| Crystal | Case | Functional | Remark | Result |
|---|---|---|---|---|
| polar orthorhombic (Pca21) ZrO2 with Mn on 3.12% of the cation sites and compensating vacancies on 1.56% of the O sites | stress-free, one quasi-random Zr31MnO63 cell, single domain, axis 1 the long one and 3 along the polarization as counted from fluorite | DFT-r2SCAN | not checked against measurements | stiffness coefficient C11 339 GPa; stiffness coefficient C22 371 GPa; stiffness coefficient C33 373 GPa; stiffness coefficient C23 124 GPa; stiffness coefficient C13 102 GPa; stiffness coefficient C12 130 GPa |
| Sc-doped wurtzite GaN with Sc on 4.17% of cation sites | 0 GPa, Ga46Sc2N48 quasirandom supercell, single configuration, one polar domain | DFT-HSE06 | not checked against measurements | stiffness coefficient C11 355 GPa; stiffness coefficient C12 134 GPa; stiffness coefficient C13 102 GPa; stiffness coefficient C33 378 GPa; stiffness coefficient C44 97 GPa |
| wurtzite-type Al0.75Sc0.25N with zinc substituted on 8.33% and silicon on 8.33% of the cation sites | 0 GPa, Al28Sc12Si4Zn4N48 quasirandom supercell, single configuration, one polar domain | DFT-PBEsol | not checked against measurements | stiffness coefficient C11 304 GPa; stiffness coefficient C12 144 GPa; stiffness coefficient C13 125 GPa; stiffness coefficient C33 233 GPa; stiffness coefficient C44 92 GPa |
| Sc-doped wurtzite GaN with Sc on 25% of cation sites | (0001) thin film under -2% biaxial strain, one quasirandom Ga36Sc12N48 supercell, monodomain state | DFT-PBEsol | not checked against measurements | stiffness coefficient C11 305 GPa; stiffness coefficient C12 153 GPa; stiffness coefficient C13 124 GPa; stiffness coefficient C33 301 GPa; stiffness coefficient C44 67 GPa |
| Pca2₁ ZrO2 with 3.12% Ca on cation sites, compensated by vacancies on 1.56% of O sites | (111) film, -3% biaxial strain, Zr31CaO63 SQS cell, single domain, axis 1 = long axis, axis 3 ∥ P (fluorite reference) | DFT-r2SCAN | not checked against measurements | stiffness coefficient C11 402 GPa; stiffness coefficient C22 389 GPa; stiffness coefficient C33 375 GPa; stiffness coefficient C23 130 GPa; stiffness coefficient C13 137 GPa; stiffness coefficient C12 172 GPa |
| La-doped wurtzite GaN with La on 33.3% of cation sites | (0001) thin film under -1% biaxial strain, one quasirandom Ga32La16N48 supercell, monodomain state | DFT (LDA) | not checked against measurements | stiffness coefficient C11 184 GPa; stiffness coefficient C12 105 GPa; stiffness coefficient C13 102 GPa; stiffness coefficient C33 230 GPa; stiffness coefficient C44 36 GPa |
| ZrO2:Ce (Pca2₁, Ce on 6.25% of cation sites) | (001) film, -1% biaxial strain, Zr30Ce2O64 SQS cell, single domain, axis 1 = long axis, axis 3 ∥ P (fluorite reference) | DFT-PBEsol | not checked against measurements | stiffness coefficient C11 388 GPa; stiffness coefficient C22 376 GPa; stiffness coefficient C33 376 GPa; stiffness coefficient C23 137 GPa; stiffness coefficient C13 128 GPa; stiffness coefficient C12 169 GPa |
| Al- and Ta-codoped o-Hf0.5Zr0.5O2 (Pca2₁), Al at 12.5% and Ta at 12.5% of the cation sublattice | cell and ions relaxed to zero stress, single Hf12Zr12Al4Ta4O64 SQS cell, single-domain state, 1 along the long axis, 3 along P measured from the fluorite phase | DFT-PBEsol | not checked against measurements | stiffness coefficient C11 200 GPa; stiffness coefficient C22 337 GPa; stiffness coefficient C33 314 GPa; stiffness coefficient C23 92 GPa; stiffness coefficient C13 20 GPa; stiffness coefficient C12 65 GPa |
| wurtzite GaN with Ca on 4.17% of the cation sites and Nb on 2.08% of the cation sites | stress-free, one quasi-random Ga45Ca2NbN48 cell, single domain | DFT (LDA) | not checked against measurements | stiffness coefficient C11 336 GPa; stiffness coefficient C12 136 GPa; stiffness coefficient C13 107 GPa; stiffness coefficient C33 359 GPa; stiffness coefficient C44 87 GPa |
| wurtzite-type GaN with lithium substituted on 4.17% and phosphorus on 4.17% of the cation sites | 0 GPa, Ga44Li2P2N48 quasirandom supercell, single configuration, one polar domain | r2SCAN+rVV10 | not checked against measurements | stiffness coefficient C11 346 GPa; stiffness coefficient C12 130 GPa; stiffness coefficient C13 94 GPa; stiffness coefficient C33 383 GPa; stiffness coefficient C44 93 GPa |
| polar orthorhombic (Pca21) HfO2 with Gd on 6.25% of the cation sites and compensating vacancies on 1.56% of the O sites | (111) film at +2% biaxial strain, one quasi-random Hf30Gd2O63 cell, single domain, axis 1 the long one and 3 along the polarization as counted from fluorite | DFT (LDA) | not checked against measurements | stiffness coefficient C11 342 GPa; stiffness coefficient C22 380 GPa; stiffness coefficient C33 376 GPa; stiffness coefficient C23 120 GPa; stiffness coefficient C13 102 GPa; stiffness coefficient C12 129 GPa |
| wurtzite GaN with Ca on 4.17% of the cation sites and Hf on 4.17% of the cation sites | stress-free, one quasi-random Ga44Ca2Hf2N48 cell, single domain | DFT-PBEsol | not checked against measurements | stiffness coefficient C11 311 GPa; stiffness coefficient C12 128 GPa; stiffness coefficient C13 101 GPa; stiffness coefficient C33 324 GPa; stiffness coefficient C44 82 GPa |